{"compound": "MgAu3Cu", "space_group": "C2/c, monoclinic", "system": "Li dopant on a Mg site (Li_Mg), 1/6 substitution", "method": "OFR2", "remark": "doubtful: it includes the strain energy of another functional's geometry", "ΔE_sub [eV]": 0.14}
{"compound": "Ba2LaTaO6", "space_group": "C2/m, monoclinic", "system": "Rb dopant on a Ba site (Rb_Ba), doped with 8.33% rubidium", "method": "HSE06", "calculated largest energy gap near the Fermi level [eV]": 4.842, "total magnetization of the cell [μ_B]": 1, "largest on-site spin moment [μ_B]": 0.084}
{"compound": "SrMg4In8", "space_group": "C2/m, monoclinic", "system": "neutral In vacancy defect (Vac_In) (14-fold site), 26 atoms/cell", "method": "HSE06", "DOS near E_F (about ±0.4 eV) [states/eV per atom]": 0.369}
{"compound": "Pt2Sn3", "space_group": "P63/mmc, hexagonal", "system": "Sc dopant on a Sn site (Sc_Sn) (10-fold site), doped with 16.7% scandium", "method": "r²SCAN+D3(BJ)+SOC", "DOS near E_F (about ±0.4 eV) [states/eV per atom]": 0.269}
{"compound": "ZrPd5Ag2", "space_group": "I4/mmm", "method": "HSE06", "DOS near E_F (about ±0.4 eV) [states/eV per atom]": 0.288}
{"compound": "Rb2WF4Cl2(0 1 0)", "space_group": "C2/m, monoclinic", "system": "9.2 Å thin film", "method": "r2SCAN", "specific surface energy [J/m²]": 0.32}
{"compound": "FeCoTe4", "space_group": "P2/m", "system": "sheet, 2 layers", "method": "r²SCAN+rVV10", "magnetization M [μB/atom]": 0.32}
{"compound": "Pd2Au5Ag", "space_group": "Pbam, orthorhombic", "system": "Cu dopant on an Au site (Cu_Au) (site 1 of 3), 1/20 substitution", "method": "HSE06", "DOS near E_F (about ±0.4 eV) [states/eV per atom]": 0.233}
{"compound": "Zr2TiS4Se2", "space_group": "Cm, monoclinic", "system": "neutral S vacancy defect (Vac_S) (site 4 of 4), 36 atoms/cell", "method": "r²SCAN+D3(BJ)", "remark": "doubtful", "total magnetization of the cell [μ_B]": 2, "largest on-site spin moment [μ_B]": 0.537}
{"compound": "Ti2Ni2GeSi", "space_group": "Pmc21", "method": "PBEsol", "bulk elastic modulus [GPa]": 181}
{"compound": "ordered Cs0.5Rb1.5CuAs", "space_group": "Pm, monoclinic", "method": "PET-OMat-S (machine-learned potential)", "enthalpy of formation [eV per atom]": -0.30}
{"compound": "La3Rh2Ag2Ge4", "space_group": "Immm", "system": "Pt substituting for Ag, 1 in 6", "method": "HISS", "DOS near E_F (about ±0.4 eV) [states/eV per atom]": 0.404}
{"compound": "SrHfPt(1 0 0)", "space_group": "P4/nmm, tetragonal", "system": "4.7 Å thin film", "method": "r2SCAN", "DOS near E_F (about ±0.2 eV) [states/eV per atom]": 0.721}
{"compound": "Ni2GaO4", "space_group": "I41/amd", "system": "Ge substituting for Ga, 1 in 4", "method": "r2SCAN", "DOS near E_F (about ±0.4 eV) [states/eV per atom]": 0.364, "spin polarization near the Fermi level [%]": 87.22, "total magnetization of the cell [μ_B]": 13, "largest on-site spin moment [μ_B]": 1.446}
{"compound": "Ti9NbZn2", "space_group": "P4/mmm, tetragonal", "system": "neutral Ti vacancy defect (Vac_Ti) (site 1 of 4), 24 atoms/cell", "method": "HISS", "remark": "doubtful: the average over energy may be far from the value at the Fermi level itself, and can even change the other way", "DOS near E_F (about ±0.4 eV) [states/eV per atom]": 0.838}
{"compound": "Ti3Mo5", "space_group": "Im-3m, cubic", "method": "PBEsol", "atomic volume [Å^3/atom]": 15.2}
{"compound": "Pb4Cd3TeS2Se4", "space_group": "Cm", "method": "HSE06", "remark": "doubtful: it includes the strain energy of another functional's geometry", "E_mix (ref. Pb4Cd3S3Se4 and Pb4Cd3Te3Se4, both Cm) [meV atom⁻¹]": -0.038}
{"compound": "Au2Zn2In", "space_group": "I4/mmm", "method": "HSE06", "DOS near E_F (about ±0.2 eV) [states/eV per atom]": 0.286}
{"compound": "H2MnOCl2", "space_group": "Pnma, orthorhombic", "system": "N dopant on an O site (N_O), 1/8 substitution", "method": "PBEsol+DMFT", "largest screened d-shell local moment in the paramagnetic phase [μ_B]": 4.871, "highest instantaneous on-site magnetic moment of the d electrons [μ_B]": 4.883}
{"compound": "SrNi2ZnF8", "space_group": "Cmmm, orthorhombic", "method": "WC", "largest on-site spin moment [μ_B]": 1.692}
{"compound": "MnNiSe2(10-10)", "space_group": "P-3m1, trigonal", "system": "6.3 Å thin film", "method": "PBEsol", "DOS near E_F (about ±0.2 eV) [states/eV per atom]": 0.508, "spin polarization near the Fermi level [%]": 13.39, "largest on-site spin moment [μ_B]": 3.555}
{"compound": "Fr2ThI6", "space_group": "P-3m1, trigonal", "method": "PBEsol", "elastic stiffness constant C33 [GPa]": 17.04, "elastic stiffness constant C44 [GPa]": 2.25, "polycrystalline Poisson's ratio ν (Hill average)": 0.315, "polycrystalline longitudinal sound velocity [km s⁻¹]": 1.684, "isotropic aggregate V_S [km s⁻¹]": 0.876, "θ_D^el [K]": 81.06}
{"compound": "K2VBr6", "space_group": "C2/m", "system": "(001) surface, 5.9 Å film", "method": "r²SCAN+D3(BJ)-ATM", "E_vac − E_VBM [eV]": 6.25}
{"compound": "Ta4MoS3Se7", "space_group": "Cm, monoclinic", "system": "As dopant on a S site (As_S) (site 3 of 3), 1/9 substitution", "method": "r²SCAN+D3(BJ)", "DOS near E_F (about ±0.4 eV) [states/eV per atom]": 0.522}
{"compound": "CsCdZn3As3", "space_group": "Pmm2, orthorhombic", "system": "Hg dopant on a Zn site (Hg_Zn) (site 2 of 3), 1/12 substitution", "method": "HSE06", "calculated largest energy gap near the Fermi level [eV]": 0.573, "calculated energy gap between occupied and unoccupied states [eV]": 0.573}
{"compound": "SrHfO3 (strontium hafnate)", "space_group": "R-3, rhombohedral", "system": "neutral interstitial Li (Li_i), 30 atoms/cell", "method": "r2SCAN", "total magnetization of the cell [μ_B]": 0.999, "largest on-site spin moment [μ_B]": 0.040}
{"compound": "Ni2Al5(0 0 1)", "space_group": "C2/c, monoclinic", "system": "6.6 Å thin film", "method": "HSE06", "vacuum work function [eV]": 4.42}
{"compound": "BaAs2P", "space_group": "C2/m, monoclinic", "system": "Si dopant on a P site (Si_P), 1/8 substitution", "method": "PBEsol", "ΔE_sub [eV]": 0.79}
{"compound": "RhAsS(0 1 0)", "space_group": "Pca21, orthorhombic", "system": "17.3 Å thin film", "method": "LDA", "electron affinity [eV]": 4.89}
{"compound": "LaPdGa", "space_group": "P-62m", "system": "(10-10) surface, 12.4 Å film", "method": "r²SCAN+rVV10+SOC", "calculated band gap E_g [eV]": 0.00}
{"compound": "TaIr17Al54", "space_group": "R3m", "method": "r2SCAN", "a-axis length [Å]": 12.84, "unit cell dimension c [Å]": 23.37}
{"compound": "Mn8Co(1 0 1)", "space_group": "I4/mmm, tetragonal", "system": "6.2 Å thin film", "method": "PBEsol", "remark": "doubtful", "magnetization M [μB/atom]": 0.34}